Computed values

When BaZnO2 [P3121] is calculated with DFT-HSE06, the calculated minimum direct energy gap is 3.96 eV and the calculated SOC-corrected band gap is 3.94 eV.

When Cd3Ta6O11 [P-3m1, #164] is calculated with DFT-HSE06, the calculated minimum direct energy gap is 1.16 eV.